First-principles data

At the r2SCAN+D3(BJ) level, Ga<sub>3</sub>N<sub>2</sub>As [Imm2, no. 44] (+4.5% shear strain between [100] and [010]) shows an electronic DOS in a window of about ±0.2 eV centered on the Fermi energy of 0.029 states/eV per atom.

At the PBEsol level, CaMg<sub>2</sub>Al<sub>2</sub> [Cm, no. 8] (on the lattice of BaMg2Al2) shows an electronic DOS in a window of about ±0.2 eV centered on the Fermi energy of 0.444 states/eV per atom.

According to PBEsol+D3(BJ), CaSnPb<sub>2</sub> [P4/mmm, no. 123] has an electronic DOS in a window of about ±0.2 eV centered on the Fermi energy of 0.375 states/eV per atom.

At the r2SCAN level, PdNiGeSi [P2<sub>1</sub>/m, no. 11] shows an electronic DOS in a window of about ±0.2 eV centered on the Fermi energy of 0.345 states/eV per atom.

At the LAK level, Cd<sub>4</sub>SnS<sub>3</sub>Te<sub>2</sub> [I4mm, no. 107] (at 1.5 GPa) shows an electronic DOS in a window of about ±0.2 eV centered on the Fermi energy of 0.136 states/eV per atom.

At the r2SCAN level, EuNaInHg [P4/nmm] (remark: doubtful) shows an electronic DOS in a window of about ±0.2 eV centered on the Fermi energy of 0.805 states/eV per atom and a spin polarization near E<sub>F</sub> of 31.15 %.

At the SCAN level, LaTiAl<sub>2</sub>O<sub>6</sub> [P-3m1, no. 164] shows an electronic DOS in a window of about ±0.2 eV centered on the Fermi energy of 0.340 states/eV per atom, a spin polarization near E<sub>F</sub> of 100 % and a largest single-site spin moment (m<sub>max</sub>) of 0.909 μB.

At the PW91 level, alpha-tin [Fd-3m, no. 227] (remark: doubtful) shows an electronic DOS in a window of about ±0.2 eV centered on the Fermi energy of 0.070 states/eV per atom.